## AgVO3 (silver metavanadate) (space group C2/m, no. 12), in the AgTaO3 lattice
PBE0 results
E_onset (α = 10 μm⁻¹): 4.263 eV
reflectivity R(λ = 589 nm): 15.90 %
optical constant n at 589 nm: 2.326
extinction coefficient k at 589 nm: 0.000
optical constant n at 193 nm: 2.025
extinction coefficient k at 193 nm: 1.096

## 2H-WTe2 (space group P63/mmc), at 2 GPa
rev-vdW-DF2 results
E_onset (α = 10 μm⁻¹): 1.373 eV
reflectivity R(λ = 589 nm): 47.70 %
optical constant n at 589 nm: 4.892
extinction coefficient k at 589 nm: 1.643
optical constant n at 193 nm: 1.648
extinction coefficient k at 193 nm: 2.236

## CSe2 (carbon diselenide) (space group Cmce, no. 64)
rev-vdW-DF2 results
E_onset (α = 10 μm⁻¹): 2.177 eV
reflectivity R(λ = 589 nm): 34.80 %
optical constant n at 589 nm: 3.864
extinction coefficient k at 589 nm: 0.216
optical constant n at 193 nm: 1.497
extinction coefficient k at 193 nm: 0.326

## HfPtS3Te (space group P3m1, no. 156), +4.5% strain along [0001], no Poisson relaxation
HSE12s results
E_onset (α = 10 μm⁻¹): 1.917 eV
optical constant n at 193 nm: 2.763
extinction coefficient k at 193 nm: 1.755

## Pb3CdS4 (space group P-43m)
HSE06 hybrid DFT results
E_onset (α = 10 μm⁻¹): 2.639 eV
reflectivity R(λ = 589 nm): 23.89 %
optical constant n at 589 nm: 2.912
extinction coefficient k at 589 nm: 0.014
optical constant n at 193 nm: 1.419
extinction coefficient k at 193 nm: 2.039

## thortveitite-type scandium pyrogermanate, at 12 gigapascals
r2SCAN meta-GGA results
E_onset (α = 10 μm⁻¹): 5.822 eV
reflectivity R(λ = 589 nm): 9.871 %
optical constant n at 589 nm: 1.916
extinction coefficient k at 589 nm: 0.000
extinction coefficient k at 193 nm: 0.477
observed: Sc2Ge2O7 (C2/m) at ambient pressure: refractive index 1.847

## KSrP (space group P4/nmm, no. 129)
DD-RSH-CAM results
E_onset (α = 10 μm⁻¹): 2.817 eV
reflectivity R(λ = 589 nm): 19.12 %
optical constant n at 589 nm: 2.554
extinction coefficient k at 589 nm: 0.000
optical constant n at 193 nm: 1.035
extinction coefficient k at 193 nm: 1.385

## Ba3ZnSe4 (space group R-3c), +1.6% uniaxial strain along [0001]
r2SCAN meta-GGA results
E_onset (α = 10 μm⁻¹): 3.361 eV
reflectivity R(λ = 589 nm): 18.47 %
optical constant n at 589 nm: 2.507
extinction coefficient k at 589 nm: 0.001
optical constant n at 193 nm: 2.038
extinction coefficient k at 193 nm: 2.010

## Mg2InSbO6 (space group R3)
sX-LDA results
E_onset (α = 10 μm⁻¹): 4.759 eV
reflectivity R(λ = 589 nm): 9.207 %
optical constant n at 589 nm: 1.871
extinction coefficient k at 589 nm: 0.000
optical constant n at 193 nm: 2.072
extinction coefficient k at 193 nm: 0.511

## Fr2NiH4 (space group I4/mmm), at 3 GPa
HSE06 hybrid DFT results
E_onset (α = 10 μm⁻¹): 4.301 eV
reflectivity R(λ = 589 nm): 9.103 %
optical constant n at 589 nm: 1.864
extinction coefficient k at 589 nm: 0.000
optical constant n at 193 nm: 1.557
extinction coefficient k at 193 nm: 0.471

## InGaAl8As4Sb6 (space group Pm, no. 6)
HSE06 hybrid DFT results
E_onset (α = 10 μm⁻¹): 2.593 eV
reflectivity R(λ = 589 nm): 32.07 %
optical constant n at 589 nm: 3.606
extinction coefficient k at 589 nm: 0.128
optical constant n at 193 nm: 1.141
extinction coefficient k at 193 nm: 2.581

## KSrBi (space group P4/nmm)
TASK results
E_onset (α = 10 μm⁻¹): 3.137 eV
reflectivity R(λ = 589 nm): 16.21 %
optical constant n at 589 nm: 2.348
extinction coefficient k at 589 nm: 0.000
optical constant n at 193 nm: 1.163
extinction coefficient k at 193 nm: 1.401

## Cd3ZnS4 (space group R-3m), at 4 GPa
HSE06 hybrid DFT results
E_onset (α = 10 μm⁻¹): 3.583 eV
reflectivity R(λ = 589 nm): 23.63 %
optical constant n at 589 nm: 2.892
extinction coefficient k at 589 nm: 0.007
optical constant n at 193 nm: 1.790
extinction coefficient k at 193 nm: 2.382

## Cs6TaNbSe8 (space group P-43m, no. 215)
r2SCAN meta-GGA results
E_onset (α = 10 μm⁻¹): 2.736 eV
reflectivity R(λ = 589 nm): 16.32 %
optical constant n at 589 nm: 2.356
extinction coefficient k at 589 nm: 0.000
optical constant n at 193 nm: 2.082
extinction coefficient k at 193 nm: 1.224

## Mg2AsN3 (space group Cmc21, no. 36), under +1.12% shear between [100] and [001]
r2SCAN meta-GGA results
E_onset (α = 10 μm⁻¹): 4.603 eV
reflectivity R(λ = 589 nm): 13.89 %
optical constant n at 589 nm: 2.188
extinction coefficient k at 589 nm: 0.000
optical constant n at 193 nm: 2.595
extinction coefficient k at 193 nm: 0.853

## CuPN2 (space group I-42d, no. 122), under uniaxial strain of -1.6% in the [001] direction
HSE06 hybrid DFT results
E_onset (α = 10 μm⁻¹): 4.847 eV
reflectivity R(λ = 589 nm): 14.65 %
optical constant n at 589 nm: 2.240
extinction coefficient k at 589 nm: 0.000
optical constant n at 193 nm: 2.586
extinction coefficient k at 193 nm: 0.760

## anorpiment (arsenic(III) sulfide) (space group P-1, no. 2), at 2 gigapascals
mTASK results
E_onset (α = 10 μm⁻¹): 3.387 eV
reflectivity R(λ = 589 nm): 20.90 %
optical constant n at 589 nm: 2.684
extinction coefficient k at 589 nm: 0.000
optical constant n at 193 nm: 2.448
extinction coefficient k at 193 nm: 1.727
observed: As2S3 (amorphous) at ambient pressure: refractive index 2.4 (infrared)

## MgCdAgInS4 (space group Cm, no. 8), under +3.6% shear between [001] and [010]
DFT (PBEsol) results
E_onset (α = 10 μm⁻¹): 2.808 eV
reflectivity R(λ = 589 nm): 21.14 %
optical constant n at 589 nm: 2.672
extinction coefficient k at 589 nm: 0.265
optical constant n at 193 nm: 2.322
extinction coefficient k at 193 nm: 1.652

## Zr2PtS6 (space group P-31m, no. 162), (0001)-plane biaxial strain: +1%
rev-vdW-DF2 results
E_onset (α = 10 μm⁻¹): 1.425 eV
reflectivity R(λ = 589 nm): 39.62 %
optical constant n at 589 nm: 3.417
extinction coefficient k at 589 nm: 1.768
optical constant n at 193 nm: 1.860
extinction coefficient k at 193 nm: 1.574

## orthorhombic perovskite yttrium scandate
DFT (PBEsol) results
E_onset (α = 10 μm⁻¹): 4.863 eV
reflectivity R(λ = 589 nm): 15.15 %
optical constant n at 589 nm: 2.275
extinction coefficient k at 589 nm: 0.000
optical constant n at 193 nm: 2.586

## MgCdTe2 (space group Amm2, no. 38), under uniaxial strain of +3% in the [010] direction
SOGGA results
E_onset (α = 10 μm⁻¹): 2.459 eV
reflectivity R(λ = 589 nm): 27.57 %
optical constant n at 589 nm: 3.197
extinction coefficient k at 589 nm: 0.202
optical constant n at 193 nm: 1.135
extinction coefficient k at 193 nm: 2.432

## Föppl-structure lithium peroxide, +1.5% strain along [1-100], no Poisson relaxation
DD-r2SCANH results
E_onset (α = 10 μm⁻¹): 7.461 eV
reflectivity R(λ = 589 nm): 4.880 %
optical constant n at 589 nm: 1.567
extinction coefficient k at 589 nm: 0.000
optical constant n at 193 nm: 1.743
extinction coefficient k at 193 nm: 0.001

## Ca5Bi2O2 (space group P4/mmm, no. 123), under biaxial strain of +3.6% in the (001) plane, other dimensions fixed
evGW0@r2SCAN results
E_onset (α = 10 μm⁻¹): 2.779 eV
reflectivity R(λ = 589 nm): 22.85 %
optical constant n at 589 nm: 2.831
extinction coefficient k at 589 nm: 0.000
optical constant n at 193 nm: 1.338
extinction coefficient k at 193 nm: 2.227

## Sb2S3 (antimony sulfide) (space group R-3c, no. 167), at 1.5 gigapascals
HSE06 hybrid DFT results
E_onset (α = 10 μm⁻¹): 2.384 eV
reflectivity R(λ = 589 nm): 32.72 %
optical constant n at 589 nm: 3.673
extinction coefficient k at 589 nm: 0.037
optical constant n at 193 nm: 1.785
extinction coefficient k at 193 nm: 2.277
observed: Sb2S3 (amorphous) at ambient pressure: refractive index 3.148 (at 633 nm, ellipsometry)

## gamma-GeTe (space group Pnma), at 2 GPa
rev-vdW-DF2 results
E_onset (α = 10 μm⁻¹): 0.524 eV
reflectivity R(λ = 589 nm): 81.02 %
extinction coefficient k at 589 nm: 6.630
optical constant n at 193 nm: 1.772
extinction coefficient k at 193 nm: 2.142
observed: GeTe (R3m) at ambient pressure: refractive index 6 (polycrystal, 298 K, zero-frequency limit, electronic part only)

## hexagonal strontium nickelate (space group P63/mmc, no. 194), at 9 gigapascals
G0W0+BSE results
remark: doubtful: the differences between the cells may be largely numerical noise or rounding
E_onset (α = 10 μm⁻¹): 3.292 eV

## Ca3In2O6 (space group I4/mmm), at 6 GPa
r2SCAN-L results
E_onset (α = 10 μm⁻¹): 4.245 eV
reflectivity R(λ = 589 nm): 13.26 %
optical constant n at 589 nm: 2.145
extinction coefficient k at 589 nm: 0.001
optical constant n at 193 nm: 2.405
extinction coefficient k at 193 nm: 1.126

## LiAlSe2 (lithium aluminum selenide) (space group Pmm2, no. 25)
DSH results
E_onset (α = 10 μm⁻¹): 5.504 eV
reflectivity R(λ = 589 nm): 13.41 %
optical constant n at 589 nm: 2.156
extinction coefficient k at 589 nm: 0.000
optical constant n at 193 nm: 3.442
extinction coefficient k at 193 nm: 1.020

## BaSeF6 (space group C2, no. 5)
DFT (PBEsol) results
E_onset (α = 10 μm⁻¹): 4.405 eV
reflectivity R(λ = 589 nm): 8.905 %
optical constant n at 589 nm: 1.851
extinction coefficient k at 589 nm: 0.000
optical constant n at 193 nm: 1.857
extinction coefficient k at 193 nm: 0.285

## Sc6TeO12 (space group R-3, no. 148), at 8 gigapascals
r2SCAN meta-GGA results
E_onset (α = 10 μm⁻¹): 5.345 eV
reflectivity R(λ = 589 nm): 12.95 %
optical constant n at 589 nm: 2.124
extinction coefficient k at 589 nm: 0.000
optical constant n at 193 nm: 2.783
extinction coefficient k at 193 nm: 0.820

## Pb3HgSe2Te2 (space group Amm2, no. 38)
DFT (PBEsol) results
E_onset (α = 10 μm⁻¹): 1.111 eV
reflectivity R(λ = 589 nm): 59.15 %
optical constant n at 589 nm: 4.915
extinction coefficient k at 589 nm: 3.625
optical constant n at 193 nm: 1.254
extinction coefficient k at 193 nm: 1.757

## Cd2Pb2SeTe3 (space group Amm2, no. 38)
HSE06 hybrid DFT results
E_onset (α = 10 μm⁻¹): 2.196 eV
reflectivity R(λ = 589 nm): 32.06 %
optical constant n at 589 nm: 3.590
extinction coefficient k at 589 nm: 0.262
optical constant n at 193 nm: 1.141
extinction coefficient k at 193 nm: 1.812